First-principles data

| Compound | Symmetry | Theory | Surface energy [J/m2] |
|---|---|---|---|
| Ba3Bi2Zn2Sc2O5(103) surface | #139 | r²SCAN | 0.66 |